Relaxed structures from a DFT study of the reaction MoCl5* + H* → MoCl4* + HCl* on Si-terminated Mo3Si(110) precovered with 14.8 H per nm²

They can include metastable forms and reference structures, such as a clean host or a free molecule. Learned potentials proposed many of the starting structures, and made any amorphous part.

A slab (H20Mo48Si24), relaxed in rev-vdW-DF2 with the first 32 atoms held:
92
Lattice="11.9807 0 0 -3.9936 11.2955 0 0 0 25" pbc="T T F"
Si 5.99 0 6
Si 9.984 1.412 6
Si 1.997 2.824 6
Si 5.99 4.236 6
Si -1.997 5.648 6
Si 1.997 7.06 6
Si 5.99 8.472 6
Si -1.997 9.884 6
Mo 0.499 0.706 6.865
Mo 3.494 0.706 6.865
Mo -0.499 3.53 6.865
Mo 8.486 3.53 6.865
Mo 4.493 6.354 6.865
Mo 7.488 6.354 6.865
Mo 0.499 9.178 6.865
Mo 3.494 9.178 6.865
Mo 7.987 0.706 7.729
Mo 5.99 2.118 7.729
Mo 3.994 3.53 7.729
Mo 1.997 4.942 7.729
Mo 0 6.354 7.729
Mo -1.997 7.766 7.729
Mo 7.987 9.178 7.729
Mo 5.99 10.589 7.729
Mo 1.498 2.118 8.594
Mo 10.483 2.118 8.594
Mo 6.489 4.942 8.594
Mo 9.485 4.942 8.594
Mo 2.496 7.766 8.594
Mo 5.491 7.766 8.594
Mo -1.498 10.589 8.594
Mo 1.498 10.589 8.594
Si 0.011 0.009 9.438
Si 3.992 1.427 9.443
Si 7.989 2.834 9.417
Si 0.001 4.242 9.414
Si 3.993 5.642 9.414
Si 7.986 7.05 9.417
Si 0.001 8.457 9.443
Si 3.983 9.875 9.438
Mo 9.416 0.635 10.306
Mo 6.509 0.795 10.303
Mo 5.456 3.485 10.329
Mo 2.52 3.558 10.317
Mo 1.474 6.326 10.318
Mo -1.462 6.399 10.329
Mo -2.515 9.089 10.303
Mo 6.559 9.249 10.306
Mo 0.002 2.12 11.142
Mo 9.986 3.534 11.134
Mo 7.988 4.942 11.147
Mo 5.989 6.35 11.134
Mo 3.993 7.764 11.142
Mo 0.001 10.59 11.075
Mo 1.992 0.694 11.162
Mo 2.002 9.19 11.161
Mo 7.619 2.28 12.138
Mo 0.415 4.835 12.077
Mo 3.579 5.05 12.078
Mo 8.355 7.605 12.138
Mo 4.456 10.491 12.121
Mo 7.524 10.688 12.121
Mo 4.438 1.989 12.215
Mo -0.444 7.895 12.214
H 0.672 0.992 12.526
H 3.321 8.893 12.526
H 3.307 0.462 12.552
H -0.642 3.316 12.555
H 8.676 3.849 12.565
H 7.298 6.035 12.565
H 4.636 6.568 12.555
H 0.686 9.424 12.551
Si 6.197 0.158 12.7
Si 9.872 1.268 12.725
Si 6.102 8.617 12.725
Si -2.202 9.727 12.7
Si 2.12 3.023 12.894
Si 5.868 4.071 12.902
Si -1.874 5.814 12.902
Si 1.875 6.861 12.894
H 5.035 0.96 13.632
H -1.042 8.922 13.632
H 3.449 4.912 13.799
H 0.543 4.975 13.799
H 7.473 2.305 13.859
H 4.253 2.408 13.874
H -0.257 7.479 13.874
H 8.5 7.579 13.859
H 1.739 2.573 14.268
H 6.183 4.587 14.27
H 9.794 5.296 14.27
H 2.254 7.314 14.268
